First-principles data

* GaN capped with Si<sub>3</sub>N<sub>4</sub> on its polar surfaces, mean line of the regular N atoms inside the GaN in a stack: PBEsol on HSE06 geometries (remark: one small model of the interface) site-to-site standard deviation of the initial-state N 1s binding energy shift 0.08 eV
* monoclinic (P21/c) HfO<sub>2</sub> with La on 6.25% and Ce on 3.12% of cation sites and compensating vacancies on 1.56% of O sites, σ = 0, single SQS configuration, Hf<sub>29</sub>La<sub>2</sub>CeO<sub>63</sub>: r²SCAN (remark: not checked against measurements) min(a<sub>pc</sub>, b<sub>pc</sub>, c<sub>pc</sub>) 5.154 Å, median of the three pseudocubic lattice parameters 5.230 Å, longest pseudocubic lattice parameter 5.313 Å
* Ta(110) substrate with a pseudomorphic Os coating: rev-vdW-DF2 (remark: the same calculation in r2SCAN+rVV10 missed its lab check on wetting) per-atom energy of deposited monolayer 1 relative to the unstrained bulk metal (negative if the film wets the substrate) 0.18 eV, incremental formation energy per atom of layer 2 vs. unstrained bulk metal 0.89 eV, incremental formation energy per atom of layer 3 vs. unstrained bulk metal 0.52 eV, Δγ for the first monolayer, bulk-metal reference 0.38 J/m2, mean adatom binding energy in the first ML, gas-phase atom reference (positive = bound) 8.53 eV, ΔE<sub>bury</sub> per atom (first ML beneath one substrate layer) -0.22 eV
* hydroxylated α-Al2O3(0001), with 15.3 bridging OH per nm², Cl atom (in CH3AlCl; bonded to Al; accepting an H bond from O) of the adsorbed product of the step O-H* + AlMe2Cl → O-AlMeCl* + CH4, coverage 0.73 per nm²: r²SCAN ΔSCF on r²SCAN+rVV10 geometries (remark: its lab check passed, but had no case like this; the product may have lower forms) BE(Cl 2p3/2) relative to E<sub>vac</sub> of the surface prior to adsorption (single-line experimental calibration) 202.02 eV
* amorphous InGaZnO_x (In/Ga/Zn molar ratio 2/1/1), O atom (bonded to 2 In and 1 Zn; 3.54 Å from the defect) at interstitial H (charge +1; as a hydroxyl; nearest metals Ga at 2.5 Å, Zn at 2.6 Å, In at 2.7 Å, Zn at 2.8 Å and In at 3.0 Å): r²SCAN (remark: not checked against measurements; a learned potential made the glass; includes a lasting rearrangement of the glass; without the cell's charged background, about 0.2 eV higher per unit of positive charge; with the core hole its sign may differ) initial-state ΔBE(O 1s) vs. the O mean in the defect-free film -0.18 eV, initial-state O 1s core-level shift (CLS) from the same atom's binding energy in the pristine structure -0.04 eV
* amorphous InGaZnO_x (In/Ga/Zn molar ratio 1/1/2), H atom (neighbours Ga at 1.66 Å (which has 3 O), Zn at 1.83 Å (3 O), In at 2.20 Å (5 O); nearest O at 2.65 and 2.66 Å) at an O vacancy holding one H (charge 0; as H on metal; the missing O was bonded to 1 In, 1 Ga and 2 Zn; nearest metals Zn at 1.9 Å, Ga at 2.0 Å, In at 2.1 Å, Zn at 2.3 Å and Zn at 3.4 Å): LAK on r²SCAN geometries (remark: not checked against measurements; a learned potential made the glass; it may ionize in a larger cell; this form is never the stable one in HSE06) one-third of the trace of the ¹H hyperfine tensor 6 MHz, A<sub>min</sub>(¹H) (hyperfine principal value of smallest magnitude) 5.1 MHz, ¹H HFCC (intermediate-magnitude principal component) 5.6 MHz, ¹H A-tensor principal value (largest by absolute value) 7.4 MHz
* Si-terminated CoSi<sub>2</sub>(111) surface with one Si atom at 4.5 Å depth replaced by Ag: rev-vdW-DF2 (remark: this method missed its lab check on pure metals; the thin clean slab is slightly more stable with its upper planes slid) formation energy of substitutional Ag on the Si site (referenced to the elemental solids) 2.15 eV, segregation energy ΔE<sub>seg</sub> referenced to a like site 6.1 Å beneath the surface (negative values favour this site) 0.00 eV
* gas-phase dissociation 1,2,4,5-C6H2F4 → C6HF4 (SMILES Fc1[c]c(F)c(F)cc1F) + H, parent molecule: 1,2,4,5-tetrafluorobenzene: r²SCAN-D4//ωB97X-D3(BJ) (remark: not checked against measurements) BDE(0 K) 4.81 eV
* glassy Hf<sub>2</sub>Si<sub>2</sub>O<sub>5</sub>N<sub>2</sub>, reaction Si-O + H2O → Si-OH + H-O of one molecule with one Si-O bond, average of 3 typical bonds: PBE0-D3(BJ) on r²SCAN+rVV10 geometries (remark: barely checked against measurements; a learned potential made the glass; probably about 0.2 eV too low, to judge by coupled cluster on molecules; the search is unsure in glasses with a metal; at some sites the attacked bond doesn't fully break; a higher saddle may lie on the way; includes the molecule's move from another atom, where it may react more easily; at some sites a higher saddle may lie on the way) E<sub>a</sub> (from the molecule's lowest state next to the bond) 2.07 eV
* amorphous In-Ga-O with In:Ga = 1:2, Ga atom (bonded to 4 O; to 5 O without the defect; 3.85 Å from the defect) at an O vacancy holding two H (charge 0; as two H on metals; the missing O was bonded to 1 In and 2 Ga; nearest metals Ga at 1.9 Å, In at 2.4 Å, In at 3.1 Å, Ga at 3.3 Å and Ga at 3.4 Å): LAK on r²SCAN geometries (remark: such values missed their lab check; a learned potential made the glass; includes a lasting rearrangement of the glass) ⁷¹Ga C_Q -23.4 MHz
* reaction MoCl* → Mo* + Cl* on Si-terminated tetragonal MoSi2(112) precovered with 7.3 Si per nm², slab area 1.24 × 10⁻¹⁴ cm² per cell: rev-vdW-DF2 (remark: this method missed its lab check on clean surfaces' barriers; the surface itself rearranges; the layer rearranges into a higher form than its reference, and a lower one may exist; the saddle has no imaginary mode on a rigid slab; the search may have missed a lower arrangement of the layer) forward activation barrier from the adsorbed reactant 0.29 eV
* a-InGaZnO<sub>4</sub> model prepared by cooling at 3 K/ps, O atom (bonded to 1 In, 1 Ga and 2 Zn at 1.87 to 2.27 Å), pristine, quenched model 3: r²SCAN (remark: such values missed their lab check; a learned potential made the glass) C_Q(¹⁷O) 2.22 MHz, η<sub>Q</sub> 0.29
* gas-phase reaction RuO4 + SiF(OSiH3)3 → RuO3(OSi(OSiH3)3)F, second reactant: a molecular model of a fluoride; surface modeled: silica: ωB97X-D3(BJ) (remark: a species has a lower, rearranged form) change in entropy from reactants to products at 298 K and 1 bar -153.6 J/(mol K), ΔZPE of reaction 2.4 kJ mol⁻¹
* gas-phase reaction e + Ta(NH<sub>2</sub>)<sub>2</sub> → NH<sub>2</sub>⁺ + Ta(NH<sub>2</sub>) + 2e: B2GP-PLYP-D3(BJ)//ωB97X-D3(BJ) (remark: not checked against measurements; spin-contaminated) thermodynamic threshold (T = 0 K) 15.54 eV
* amorphous InGaZnO_x (In/Ga/Zn molar ratio 1/1/4), O atom (bonded to 1 In and 3 Zn at 1.97 to 2.10 Å), pristine, quenched model 3: r²SCAN with semicore states (remark: such values missed their lab check; a learned potential made the glass) C_Q(¹⁷O) -2.95 MHz
* Al7BN8 in Cm, In on B's site, an ordered alloy: r²SCAN nearest-neighbour In–N distance, charge state 0 2.12 Å, off-center distance of the In dopant, charge state 0 0.09 Å, nearest-neighbour In–N distance, charge state -2 2.22 Å, off-center distance of the In dopant, charge state -2 0.26 Å
* the reaction PF* → F* + P* on Al-terminated RuAl(100): r²SCAN+rVV10//rev-vdW-DF2 (remark: not checked against measurements) reaction energy for separately adsorbed reactants and products -2.40 eV
* amorphous In-Ga-O with In:Ga = 1:1, O atom (neighbours In at 2.08 Å (which has 5 O), In at 2.14 Å (6 O), In at 2.18 Å (6 O)), pristine, quenched model 1: LAK ΔSCF on r²SCAN geometries (remark: not checked against measurements; a learned potential made the glass) O 1s core-level shift (CLS) from the mean O binding energy in the pristine film -0.89 eV
* zinc-blende GeSi, substitutional Ru on the Ge site (RuGe): HSE zero-phonon line for hole capture in charge state -1 0.91 eV
* bare monoclinic HfO2(001), etch step CCl4(g) → CCl3 (near the surface, with no covalent bond to it) + Cl (on 2 Hf), where the CCl3 is held as a cation (CCl4 breaking its C-Cl bond), 1.06 nm² cell: r²SCAN+rVV10 (remark: not checked against measurements; the surface is metastable, as it has a lower form) E(TS) − E(adsorbed state) 0.53 eV, E<sub>TS</sub> relative to the separated reactants -0.16 eV, maximum energy climb along the reaction path, from any state to a later one 0.53 eV
* glassy Ga<sub>2</sub>O<sub>3</sub>, reaction Ga-O + H2O → Ga-OH + H-O of one molecule with one Ga-O bond, precursor complex for attack at the Ga of one GaO5 unit, on a typical 1.84 Å bond whose leaving O is shared by 3 Ga at 99° and 129° to it: r²SCAN+rVV10 (remark: a learned potential made the glass; other bonds change too) Ga–O distance (attacked atom to leaving atom) 1.86 Å, separation between the Ga under attack and the incoming molecule's O 2.57 Å, d(O_molecule–H_transferred) 1.00 Å, d(O_leaving–H_transferred) 3.17 Å
* [BaCl(OH)(H<sub>2</sub>O)<sub>7</sub>]⁰(aq), tricapped trigonal prismatic, singlet: B3LYP-D4/C-PCM with 12 explicit outer waters (remark: a species often fell apart among outer waters) mean bond length ⟨Ba–Cl⟩ 3.177 Å, mean barium–oxygen distance for inner-sphere water ligands 2.875 Å, mean barium–oxygen distance for coordinated OH⁻ 3.384 Å, number of H-bonds donated by the solute to the outer waters 10, total number of HBs accepted from the outer solvating waters 7
* surface reaction CCO_ads → CO_ads + C<sub>ads</sub> over Pt(111): harmonic transition-state theory on RPBE//rev-vdW-DF2 log10(k<sub>f</sub>/s⁻¹) at 200 °C 3.4, log10(k<sub>f</sub>/s⁻¹) at 300 °C 5.1, log10(k<sub>f</sub>/s⁻¹) at 400 °C 6.2, log₁₀(k_−1/s⁻¹), reverse step, per site with θ = 1 for each reacting adsorbate, T = 300 °C 1.1
* amorphous MoO3 with 4.1 OH per nm² (a model of molybdenum's native oxide), reaction AcOH → OAc* + H* (by O-H scission; AcOH = acetic acid), 1.46 nm² cell, gas at 10 Pa: transition-state theory on HSE06-D3(BJ)//r²SCAN+rVV10 (remark: r2SCAN+rVV10 missed its lab check on sticking probabilities; a lower path may exist; one patch of a glass that a learned potential made; with estimated vibrations) log10 of the rate constant from the adsorbed state in s⁻¹ at 250 °C 6.8